DFT results

sodium tetrachlorozincate (Na2ZnCl4) [I-42d, no. 122] by r2SCAN+rVV10 => density 2.42 g/cm³, cohesive energy 3.14 eV/atom
Y3Ag4Ge4 [Immm, no. 71] by DFT (r2SCAN) => density 7.42 g/cm³, energy above competing phases 15 meV/atom, cohesive energy 4.15 eV/atom, states at Fermi level 0.21 per eV per atom
Cu2PdCl4 [C2, no. 5] by HSEsol => volume 22.6 Å³ per atom
LiCrCl2F [C2/c, no. 15] by r2SCAN+U (remark: the magnetic order is undecided) => largest atomic moment 3.12 μB, magnetisation 0.00 T, lead of parallel spins over the best other order 0.0 meV per magnetic atom